Within RPBE ΔSCF on r²SCAN+rVV10 geometries, a surface Ir atom (bonded to 9 Ir, and to O of the adsorbate; 0.1 Å above the adsorbate-free surface's top heavy atom) beside intact adsorbed acetone on bare Ir(111) slab (coverage 0.98 per nm²) is found to have an Ir 4f7/2 core-level binding energy relative to EF (calibrated against one experimental peak) of 60.69 eV and an Ir 4f7/2 BE shift from the substrate signal of -0.12 eV.